Computed values

compound; symmetry; method; result
alpha-mercury(I) molybdate; -; r2SCAN with spin–orbit coupling; "hole-band spin splitting 0.00 meV; linear spin-splitting coefficient for holes 0.00 eV Å; spin splitting ΔCB 0.00 meV; conduction band spin splitting parameter αc 0.00 eV Å"
monoclinic Ba2InBiO; P2_1/m; r2SCAN with spin–orbit coupling; "hole-band spin splitting 0.00 meV; linear spin-splitting coefficient for holes 0.00 eV Å; spin splitting ΔCB 0.00 meV; conduction band spin splitting parameter αc 0.00 eV Å"
C5H4AgN2O6Re; P21/c; r2SCAN with spin–orbit coupling; "hole-band spin splitting 0.00 meV; linear spin-splitting coefficient for holes 0.00 eV Å; spin splitting ΔCB 0.00 meV; conduction band spin splitting parameter αc 0.00 eV Å"
LiGeSbF6; P3; r2SCAN with spin–orbit coupling; "hole-band spin splitting 1 meV; spin splitting ΔCB 280 meV"
NaLiCaBr4; Imma; r2SCAN with spin–orbit coupling; "hole-band spin splitting 0.00 meV; linear spin-splitting coefficient for holes 0.00 eV Å; spin splitting ΔCB 0.00 meV; conduction band spin splitting parameter αc 0.00 eV Å"
monoclinic C13H13NO2; Cc; r2SCAN with spin–orbit coupling; "hole-band spin splitting 1 meV; spin splitting ΔCB 0.00 meV"
orthorhombic BaZnO2 (barium zinc oxide); Cmcm; r2SCAN with spin–orbit coupling; "hole-band spin splitting 0.00 meV; linear spin-splitting coefficient for holes 0.00 eV Å; spin splitting ΔCB 0.00 meV; conduction band spin splitting parameter αc 0.00 eV Å"
Rb2NbF7; C2/c; r2SCAN with spin–orbit coupling; "hole-band spin splitting 0.00 meV; linear spin-splitting coefficient for holes 0.00 eV Å; spin splitting ΔCB 0.00 meV; conduction band spin splitting parameter αc 0.00 eV Å"
triclinic C11H6ClN4O3Re; P-1; r2SCAN with spin–orbit coupling; "hole-band spin splitting 0.00 meV; linear spin-splitting coefficient for holes 0.00 eV Å; spin splitting ΔCB 0.00 meV; conduction band spin splitting parameter αc 0.00 eV Å"
monoclinic SrTeO3 (strontium tellurite); P2_1/c; r2SCAN with spin–orbit coupling; "hole-band spin splitting 0.00 meV; linear spin-splitting coefficient for holes 0.00 eV Å; spin splitting ΔCB 0.00 meV; conduction band spin splitting parameter αc 0.00 eV Å"
monoclinic BaVO2(AsO4); P2_1/c; r2SCAN with spin–orbit coupling; "hole-band spin splitting 0.00 meV; linear spin-splitting coefficient for holes 0.00 eV Å; spin splitting ΔCB 0.00 meV; conduction band spin splitting parameter αc 0.00 eV Å"
trigonal Rb3NaW2O8; P-3m1; r2SCAN with spin–orbit coupling; "hole-band spin splitting 0.00 meV; linear spin-splitting coefficient for holes 0.00 eV Å; spin splitting ΔCB 0.00 meV; conduction band spin splitting parameter αc 0.00 eV Å"
rhombohedral KLiSr2Cl6; R3; r2SCAN with spin–orbit coupling; "hole-band spin splitting 0.00 meV; spin splitting ΔCB 0.00 meV"
triclinic Ba(OH)Br·4H2O; P-1; r2SCAN with spin–orbit coupling; "hole-band spin splitting 0.00 meV; linear spin-splitting coefficient for holes 0.00 eV Å; spin splitting ΔCB 0.00 meV; conduction band spin splitting parameter αc 0.00 eV Å"
rhombohedral KMg4As3; R-3m; r2SCAN with spin–orbit coupling; "hole-band spin splitting 0.00 meV; linear spin-splitting coefficient for holes 0.00 eV Å; spin splitting ΔCB 0.00 meV; conduction band spin splitting parameter αc 0.00 eV Å"
monoclinic C7H9N; C2/c; r2SCAN with spin–orbit coupling; "hole-band spin splitting 0.00 meV; linear spin-splitting coefficient for holes 0.00 eV Å; spin splitting ΔCB 0.00 meV; conduction band spin splitting parameter αc 0.00 eV Å"
CaCd(OH)2Cl2; P3m1; r2SCAN with spin–orbit coupling; "hole-band spin splitting 18 meV; spin splitting ΔCB 0.00 meV"
orthorhombic NaBeScTe3; Cmcm; r2SCAN with spin–orbit coupling; "hole-band spin splitting 0.00 meV; linear spin-splitting coefficient for holes 0.00 eV Å; spin splitting ΔCB 0.00 meV; conduction band spin splitting parameter αc 0.00 eV Å"
rhombohedral SrCa2V2O8; R-3; r2SCAN with spin–orbit coupling; "hole-band spin splitting 0.00 meV; linear spin-splitting coefficient for holes 0.00 eV Å; spin splitting ΔCB 0.00 meV; conduction band spin splitting parameter αc 0.00 eV Å"
C4H4N6O7; P-1; r2SCAN with spin–orbit coupling; "hole-band spin splitting 0.00 meV; linear spin-splitting coefficient for holes 0.00 eV Å; spin splitting ΔCB 0.00 meV; conduction band spin splitting parameter αc 0.00 eV Å"
XeNO3F; P21/c; r2SCAN with spin–orbit coupling; "hole-band spin splitting 0.00 meV; linear spin-splitting coefficient for holes 0.00 eV Å; spin splitting ΔCB 0.00 meV; conduction band spin splitting parameter αc 0.00 eV Å"
monoclinic Ba4PSe2Cl; P2/m; r2SCAN with spin–orbit coupling; "hole-band spin splitting 0.00 meV; linear spin-splitting coefficient for holes 0.00 eV Å; spin splitting ΔCB 0.00 meV; conduction band spin splitting parameter αc 0.00 eV Å"
C5H4CaN2O5; P21/c; r2SCAN with spin–orbit coupling; "hole-band spin splitting 0.00 meV; linear spin-splitting coefficient for holes 0.00 eV Å; spin splitting ΔCB 0.00 meV; conduction band spin splitting parameter αc 0.00 eV Å"
monoclinic FrKTe5; Cm; r2SCAN with spin–orbit coupling; "hole-band spin splitting 1 meV; linear spin-splitting coefficient for holes 0.13 eV Å; spin splitting ΔCB 49 meV"
trigonal TlCaYCl6; P-31c; r2SCAN with spin–orbit coupling; "hole-band spin splitting 0.00 meV; linear spin-splitting coefficient for holes 0.00 eV Å; spin splitting ΔCB 0.00 meV; conduction band spin splitting parameter αc 0.00 eV Å"
K5AgP2; P63/mmc; r2SCAN with spin–orbit coupling; "hole-band spin splitting 0.00 meV; linear spin-splitting coefficient for holes 0.00 eV Å; spin splitting ΔCB 0.00 meV; conduction band spin splitting parameter αc 0.00 eV Å"
C6H10Ba2O12S2; P21/m; r2SCAN with spin–orbit coupling; "hole-band spin splitting 0.00 meV; linear spin-splitting coefficient for holes 0.00 eV Å; spin splitting ΔCB 0.00 meV; conduction band spin splitting parameter αc 0.00 eV Å"
triclinic Ag10Ge3S11; P-1; r2SCAN with spin–orbit coupling; "hole-band spin splitting 0.00 meV; linear spin-splitting coefficient for holes 0.00 eV Å; spin splitting ΔCB 0.00 meV; conduction band spin splitting parameter αc 0.00 eV Å"
C15H23NO5; P1; r2SCAN with spin–orbit coupling; "hole-band spin splitting 0.00 meV; spin splitting ΔCB 0.00 meV"
monoclinic YBiSe3; P2_1/m; r2SCAN with spin–orbit coupling; "hole-band spin splitting 0.00 meV; linear spin-splitting coefficient for holes 0.00 eV Å; spin splitting ΔCB 0.00 meV; conduction band spin splitting parameter αc 0.00 eV Å"
tetragonal Fr2CuCl5; I4mm; r2SCAN with spin–orbit coupling; "hole-band spin splitting 3 meV; linear spin-splitting coefficient for holes 0.05 eV Å; spin splitting ΔCB 1 meV"
hexagonal Y2O2Te (yttrium oxytelluride); P6_3/mmc; r2SCAN with spin–orbit coupling; "hole-band spin splitting 0.00 meV; linear spin-splitting coefficient for holes 0.00 eV Å; spin splitting ΔCB 0.00 meV; conduction band spin splitting parameter αc 0.00 eV Å"